Simulation summary

* rhombohedral BiNiO3 (space group R3, #146): r2SCAN+U (remark: without LO-TO splitting) top optical phonon 545 cm-1
* wurtzite AlSb (space group P63mc, #186): HSE06 + SOC undoped carriers of each sign (900 K) 1.2e+16 per cm³
* 14H-SiC, T = 300 K: r²SCAN lattice thermal conductivity 340 W/(m K), isotopically pure lattice thermal conductivity 380 W/(m K), lattice thermal conductivity in 100 nm grains 83 W/(m K), lattice thermal diffusivity 160 mm²/s, isochoric heat capacity 2.14 MJ/(m³ K), heat capacity weighted anharmonic linewidth percent of frequency 0.14; vs experimental value: SiC (4H, P63mc): thermal conductivity 490 W/(m K) (298 K, high purity)
* orthorhombic Ca2CuCoN2 (space group Pmmm, #47), T = 600 K: r²SCAN median speed (heat carriers along the worst direction) 1.9 km/s, median lifetime (heat carriers along the worst direction) 7.1 ps